First-principles data

At the r²SCAN with independent particles and r²SCAN's gap, where absorption reaches 1 per μm level, chalcopyrite ZnSnAs2 [No. 122] shows an E(α = 1 μm⁻¹) of 0.50 eV. According to r2SCAN meta-GGA, Mg5Ga2Pb [I4/mcm] has a net magnetic moment μ of 0.00 μ_B/atom. At the HSE06 hybrid DFT level, YInSb2O8 [P-31m] shows a calculated bandgap energy of 3.97 eV. At the r2SCAN meta-GGA level, LiSc2In [No. 225] (remark: the magnetic order is undecided) shows a net magnetic moment μ of 0.18 μ_B/atom. At the DFT (PBEsol) level, YCu3Ga2 [Cmmm] shows a ξ0 (clean limit) of 7048 nm, a λ⟨ω²⟩ of 97 meV², an intrinsic London penetration depth of 40 nm and a logarithmically averaged phonon energy ħω_log of 14.4 meV. At the r2SCAN meta-GGA level, Ag2TaVO6 [No. 26] shows an ε(0) of 34.4. At the a calculation of effective masses (r²SCAN on HSE06+D3's structure, without spin-orbit coupling) level, Hg3Se2Br2 [No. 26] shows an avg. mh* of 0.48 m_0, an electron DOS mass of 0.08 m_0, a minimum directional electron effective mass of 0.06 m_0, an electron effective mass in the heaviest direction of 0.15 m_0, an energy separation to the next conduction band at the CBM of 1.37 eV and a m*_DOS,h of 1.03 m_0. According to r2SCAN meta-GGA, BaPdS2 [No. 63] has a cell volume per atom of 25.9 Å³ per atom. According to r²SCAN+rVV10, Cs3SbSe4 [No. 161] has a ρ_calc of 4.37 g/cc and a cohesive energy Ec of 3.05 eV per atom. At the r2SCAN meta-GGA level, Na2Cd3SnBi4 [No. 8] (no spin) shows a cell volume per atom of 31.6 Å³ per atom. According to r²SCAN+rVV10, Rb3SbCl6 [Fm-3m] has a cell volume per atom of 36.0 Å³ per atom. According to r2SCAN meta-GGA, Tm2Cd6Zn [P6/mmm] (remark: 4f moments left out) has a net magnetic moment μ of 0.00 μ_B/atom. According to r2SCAN meta-GGA, YNi2Bi2 [No. 164] has a cell volume per atom of 21.9 Å³ per atom. According to r2SCAN meta-GGA, BeRh2O4 [Fd-3m] has a calculated Eg^dir of 1.50 eV. At the DFT (PBEsol) level, RbKO [No. 216] shows an ε(0) of 9.6. According to linear response in PBEsol, Ba5Tl2In3Sn [P-6m2] has an electron-phonon coupling strength of 0.47. At the r²SCAN+rVV10 level, RbZnPO4 [No. 4] shows a net magnetic moment μ of 0.00 μ_B/atom. According to optB86b-vdW, MgAl2Sb2Se4 [No. 164] has a net magnetic moment μ of 0.00 μ_B/atom. According to DFT (PBE), Y2PdAu [No. 225] has a cell volume per atom of 22.6 Å³ per atom. At the r2SCAN meta-GGA level, HfN6 [No. 176] shows an Ep,mid/Ep,max of the three principal plasma energies of 0.81. At the DFT (PBEsol) level, RuPdAl2 [No. 225] shows a net magnetic moment μ of 0.00 μ_B/atom. At the r²SCAN, of the electrons alone, at long wavelengths level, SbSCl [No. 62] shows a double refraction of 0.640 and a refractive index (RI) of 2.572. According to r2SCAN meta-GGA, MnOs [No. 221] has a volumetric elastic modulus of 260 GPa, a G of 140 GPa and a modulus of elasticity in tension of 355 GPa. At the r²SCAN+rVV10 level, Hg2SO4 [No. 13] shows a calculated Eg^dir of 3.15 eV.